* (100)-oriented CaLa2Pd surface [Pnma], 11.1 Å thick layer: r2SCAN work function 2.7 eV
* (100)-oriented TiCo surface [Pnma], 7.8 Å thick layer: r2SCAN+rVV10 work function 3.4 eV
* titanium monosilicide (TiSi) [Cmmm], (100)-oriented surface, 5.4 Å thick layer: HSE06 work function 3.9 eV
* (11-20)-oriented TaCoNiSi3 surface [R3m], 7.7 Å thick layer: LDA work function 4.6 eV
* (10-10)-oriented Pt2In3 surface [P-3m1], 3.9 Å thick layer: r2SCAN work function 4.4 eV
* (010)-oriented orthorhombic dichromium boride surface, 7.3 Å thick layer: PBEsol work function 4.1 eV [lab value: Cr2B (Fddd): work function = 2.46 eV (extrapolated to 0 K from linear high-temperature dependence)]
* V2WSi2, film with its surfaces parallel to the (100) planes, thickness ≈ 10 Å, indices referred to the ordered cell, Ta substituted for the outermost V: HSE06 work function 4.4 eV
* (11-20)-oriented CaMg6Y2 surface [P6/mmm], 13.5 Å thick layer: r2SCAN+rVV10 work function 3.8 eV
* (001)-oriented LuSn2 surface [Cmcm], 6.4 Å thick layer: r2SCAN+SOC work function 4.1 eV
* (11-20)-oriented Co3Ni2Ag surface [P-6m2], 6.4 Å thick layer: HSE06 (remark: doubtful: the cells may be in different spin or electronic states, so their differences needn't come from the stated change) work function 4.0 eV
* (010)-oriented LiAuP2 surface [C2/m], 8.0 Å thick layer: r2SCAN work function 4.9 eV
* (101)-oriented Nb4GaGe surface [P4/mcc], 6.0 Å thick layer: PBEsol work function 4.0 eV
* LaRhGe2 [Cmcm], (001) surface, 6.5 Å film: r2SCAN+D3(BJ)-ATM work function 3.9 eV
* (100)-oriented ScAsTe surface [P4/nmm], 9.7 Å thick layer: HSE06 work function 4.8 eV
* (11-20)-oriented NbInS2 surface [P-6m2], 4.9 Å thick layer: r2SCAN work function 4.2 eV
* (100)-oriented HfNiGe2 surface [P4/nmm], 5.7 Å thick layer: HSE06 work function 4.5 eV
* (10-10)-oriented WPt3 surface [P63/mmc], 9.5 Å thick layer: r2SCAN+D3(BJ)+SOC work function 5.4 eV
* Au3Ge2 [P-1], (100) surface, 19.5 Å film: BEEF-vdW work function 4.8 eV
* (001)-oriented LuNiAl2 surface [Cmcm], 13.5 Å thick layer: HSE06 work function 4.0 eV
* Nb8Ir [I4/mmm], (110) surface, 13.7 Å film: HSE06 work function 4.6 eV
* (001)-oriented Mg5MnPt6 surface [Immm], 12.4 Å thick layer: HSE06 work function 4.0 eV
* Sr2CuGe2 [C2/m], (001) surface, 9.9 Å film: HSE06 work function 2.9 eV
* Au4ZnGe [Fddd], (010) surface, 4.5 Å film: r2SCAN work function 4.9 eV
* (110)-oriented TaZn8 surface [I4/mmm], 11.6 Å thick layer: r2SCAN work function 4.3 eV
* (100)-oriented MgRh2Ni surface [I-4m2], 3.7 Å thick layer: vdW-DF work function 3.8 eV
* In2AlTe4 [I-42m], (101) surface, 5.7 Å film: r2SCAN work function 4.0 eV
* YAl [Pm-3m], (110) surface, 12.6 Å film: PBEsol work function 3.5 eV
* (11-20)-oriented Zr2AlC surface [R-3m], 9.9 Å thick layer: vdW-DF-cx work function 3.2 eV
* (100)-oriented MgPd8 surface [I4/mmm], 8.2 Å thick layer: LDA work function 5.1 eV
* (11-20)-oriented Ba4Rh2AuZn surface [P-6m2], 9.0 Å thick layer: LDA work function 1.8 eV
* (100)-oriented CaRhBi surface [Pnma], 10.9 Å thick layer: r2SCAN work function 4.0 eV
* Ir5CuAl4 [P4/mmm], (110) surface, 6.3 Å film: HSE06 work function 5.0 eV